DFT results

r²SCAN predicts that the (11$\bar{2}$0) face of Hf$_{2}$ZrVN$_{4}$ in R3m (4.7 Å film) has a specific surface energy of 2.75 J/m².
r²SCAN gives a neutral In-on-Zn antisite (In$_{Zn}$) in Au$_{2}$Zn$_{2}$In in P4/mbm (30-atom cell) an average outward displacement of the defect's nearest neighbors of 0.085 Å and a greatest distance moved by any host atom of 0.132 Å.
HSE06 predicts that CaMg$_{4}$Au$_{2}$ in P4$_{2}$/mnm has a density of states within about 0.4 eV of the Fermi energy of 0.353 states/eV per atom.
GGA-PBEsol predicts that NaRaIrH6 in F-43m has a bulk modulus of 35 GPa.